DFT results

## GaPOS3 in P1, +1.2% uniaxial strain along [001]
r²SCAN results
volume: 21.2 Å³ per atom

## ScAu5Si in P4/mmm
MACE-MPA-0 (machine-learned potential) results
elastic constant C44: 19.52 GPa
Poisson's ratio (Hill average): 0.404
longitudinal speed of sound in a polycrystal: 3.200 km/s
transverse speed of sound in a polycrystal: 1.286 km/s
elastic Debye temperature: 164.5 K

## Zr2TaRu6In3 in Cmmm
N12 results
formation energy: -0.39 eV per atom

## Cs2BaCaZnSe4 in Cm
r²SCAN results
shortest distance from Ca to its first shell of neighbours: 2.757 Å
longest distance from Ca to its first shell of neighbours: 2.794 Å